Calculated properties

With r2SCAN molecular dynamics, we obtain for the Si primary knock-on atom (PKA) in silica (α-quartz structure, PKA coordinated by 4 O, 180-atom supercell, T = 0 K, recoil direction ~3° from [10-10] and 50° from the direction to a bonded neighbor, impact parameter 1.0 Å to the O atom 4.0 Å ahead) (remark: not checked against measurements) a stored energy of the relaxed damage for a recoil energy of 35.7 eV of 6.28 eV, a stored energy of the relaxed damage for a recoil energy of 42.8 eV of 6.31 eV, a stored energy of the relaxed damage for a recoil energy of 51.4 eV of 9.72 eV, a stored energy of the relaxed damage for a recoil energy of 56.3 eV of 9.46 eV and a stored energy of the relaxed damage for a recoil energy of 61.6 eV of 13.94 eV.